First-principles data

According to r2SCAN+rVV10 with HSE06 band edges, Na₂S(110) covered by Gd₂O₃(110) (remark: 4f levels left out) has a valence offset (film less substrate) of -0.69 eV and a conduction offset (film less substrate) of 1.12 eV. At the r2SCAN+rVV10 level, InGaAs₂(001) [zincblende (100)] covered by ZnSnP₂(100) (remark: not checked against measurements) shows a valence offset (film less substrate) of -0.20 eV and a conduction offset (film less substrate) of 0.85 eV. According to r2SCAN+rVV10 with HSE06 band edges, SiGe(110) covered by GaP(110) (remark: not checked against measurements) has a valence offset (film less substrate) of -0.82 eV and a conduction offset (film less substrate) of 0.38 eV. At the r2SCAN+rVV10 with HSE06 band edges level, NaCl(100) covered by Ca₄As₂O(001) shows a valence offset (film less substrate) of 4.18 eV and a conduction offset (film less substrate) of -0.65 eV. At the r2SCAN+rVV10 with HSE06 band edges level, cubic ZrO₂(111) covered by Ge₄As₂Te₇(0001) shows a valence offset (film less substrate) of 3.22 eV and a conduction offset (film less substrate) of -1.61 eV. At the r2SCAN+rVV10 with HSE06 band edges level, SrN₆(113) covered by Ca₂SnO₄(111) shows a valence offset (film less substrate) of -0.19 eV and a conduction offset (film less substrate) of -0.63 eV. According to r2SCAN+rVV10 with HSE06 band edges, AlGa₃N₄(010) [wurtzite (11-20)] covered by rhombohedral Ga₂O₃(01-12) has a valence offset (film less substrate) of -1.28 eV and a conduction offset (film less substrate) of -0.38 eV. According to r2SCAN+rVV10 with HSE06 band edges, R-3m RbHoS2(10-14) on C2/c Lu2SiO5(11-1) (remark: 4f levels left out) has a valence offset (film less substrate) of 2.03 eV and a conduction offset (film less substrate) of -1.33 eV. At the r2SCAN+rVV10 with HSE06 band edges level, ZnTe(110) covered by monoclinic HfO₂(10-1) shows a valence offset (film less substrate) of -2.87 eV and a conduction offset (film less substrate) of 0.76 eV. At the r2SCAN+rVV10 with HSE06 band edges level, R-3c AlF3(10-11) on R-3c NaNO3(0001) shows a valence offset (film less substrate) of -3.56 eV and a conduction offset (film less substrate) of 2.06 eV. According to r2SCAN+rVV10 with HSE06 band edges, InSe(0001) [P6₃/mmc] covered by TiS₃(001) has a valence offset (film less substrate) of -0.26 eV and a conduction offset (film less substrate) of -0.30 eV. According to r2SCAN+rVV10 with HSE06 band edges, TlSbTe₂(10-14) covered by cubic GaN(110) has a valence offset (film less substrate) of -1.73 eV. At the r2SCAN+rVV10 with HSE06 band edges level, AlSb(110) covered by Ba₂CaWO₆(112) shows a valence offset (film less substrate) of -3.13 eV and a conduction offset (film less substrate) of -0.44 eV. At the r2SCAN+rVV10 with HSE06 band edges level, CaGa₂As₂(10-14) covered by cubic C(100) shows a valence offset (film less substrate) of -1.50 eV and a conduction offset (film less substrate) of 3.40 eV. At the r2SCAN+rVV10 with HSE06 band edges level, CaGa₄O₇(110) covered by Er₂O₂Se(01-11) (remark: 4f levels left out) shows a valence offset (film less substrate) of 2.63 eV and a conduction offset (film less substrate) of 1.12 eV. At the r2SCAN+rVV10 with HSE06 band edges level, InN(11-20) covered by SnO(001) shows a valence offset (film less substrate) of 1.11 eV and a conduction offset (film less substrate) of 0.67 eV. At the r2SCAN+rVV10 with HSE06 band edges level, RuP₂(001) covered by CuBSe₂(103) shows a valence offset (film less substrate) of -0.25 eV and a conduction offset (film less substrate) of 1.05 eV. At the r2SCAN+rVV10 with HSE06 band edges level, Ca₃PN(110) covered by MgF₂(110) shows a valence offset (film less substrate) of -7.26 eV and a conduction offset (film less substrate) of 0.76 eV. According to r2SCAN+rVV10 with HSE06 band edges, R-3c Ga2O3(01-12) on I-42d CuBS2(101) has a valence offset (film less substrate) of -2.21 eV and a conduction offset (film less substrate) of -0.31 eV. According to r2SCAN+rVV10 with HSE06 band edges, AgScSe₂(10-12) covered by c-BN(110) has a valence offset (film less substrate) of -2.74 eV and a conduction offset (film less substrate) of 1.70 eV. At the r2SCAN+rVV10 with dielectric-dependent hybrid r2SCAN band edges level, AgAlTe₂(103) covered by CuInTe₂(103), lattice match 2 (remark: not checked against measurements) shows a valence offset (film less substrate) of 0.68 eV and a conduction offset (film less substrate) of -0.83 eV. At the r2SCAN+rVV10 with HSE06 band edges level, P63/mmc CuAlO2(11-20) on Pmc21 ScAlN2(100) [wurtzite (11-20)] shows a valence offset (film less substrate) of 0.15 eV and a conduction offset (film less substrate) of -0.55 eV. At the r2SCAN+rVV10 with HSE06 band edges level, P21/c HfO2(11-1) on P63mc CdS(10-10) shows a valence offset (film less substrate) of -1.83 eV and a conduction offset (film less substrate) of 1.64 eV. At the r2SCAN+rVV10 with HSE06 band edges level, cubic CdSe(100) covered by ScN(100) shows a valence offset (film less substrate) of 1.25 eV and a conduction offset (film less substrate) of 0.78 eV.